Simulation summary

r²SCAN gives URuSb$_{2}$ (P4/nmm, tetragonal) an a* coordinate in CIELAB color space of 2.

r²SCAN gives Fe$_{5}$Al$_{2}$ (R$\bar{3}$m, rhombohedral) a b* (CIELAB color) of 3.

r²SCAN predicts that Co$_{2}$GaAl (P4/mmm, tetragonal) has an a* coordinate in CIELAB color space of 2, a b* (CIELAB color) of 4 and a chroma in the CIE L*a*b* colour space of 4.

r²SCAN predicts that Rh$_{7}$B$_{3}$ (P6$_{3}$mc, hexagonal) has a b* (CIELAB color) of 6 and a chroma in the CIE L*a*b* colour space of 6.

r²SCAN gives ZnMn$_{2}$Se$_{4}$ (Fd$\bar{3}$m, cubic) an a* coordinate in CIELAB color space of 5 and a b* (CIELAB color) of -7.

r²SCAN gives Y$_{2}$CoB$_{10}$ (Pbam, orthorhombic) a b* (CIELAB color) of 0.00.

r²SCAN gives Co$_{7}$Ir (Fm$\bar{3}$m, cubic) a b* (CIELAB color) of 3 and a chroma in the CIE L*a*b* colour space of 3.

r²SCAN predicts that Heusler Co$_{2}$MnGe has an a* coordinate in CIELAB color space of -2.